{"formula": "intermediate of the gas-phase ligand exchange Nb((CH3)3CN)(N(CH3)2)3 + Al(CH3)2Cl → Nb((CH3)3CN)(N(CH3)2)2Cl + Al(N(CH3)2)(CH3)2", "case": "singlet state, old and new bonds both present", "xc": "ωB97X-D3(BJ)", "Nb-N internuclear distance for the bond broken in going from reactants to products [angstrom]": 2.24, "Nb-N MBO (bond broken on reaction)": 0.49, "Al-Cl internuclear distance for the bond broken in going from reactants to products [angstrom]": 2.25, "Al-Cl MBO (bond broken on reaction)": 0.69, "r_Nb–Cl (bond formed during the reaction) [angstrom]": 2.70, "Mayer bond order of the Nb–Cl bond formed in the reaction": 0.49}
{"formula": "gas-phase ligand exchange Nb((CH3)3CN)(N(CH3)2)3 + Si2H6 → NbH((CH3)3CN)(N(CH3)2)2 + CH3N(CH3)SiH2SiH3", "xc": "ωB97X-D3(BJ)", "length of the reacting Nb–N bond in the first reactant [angstrom]": 2.00, "Nb-N Mayer BO (reacting bond, reactant 1)": 0.85, "q_Hirshfeld(Nb) in the first reactant [e]": 0.78, "d(Si–H) of the reacting bond in the second reactant [angstrom]": 1.49, "Mayer bond order of the second reactant's reacting silicon–hydrogen bond": 0.95, "Hirshfeld atomic charge of Si at the reaction center in reactant 2 [e]": 0.2}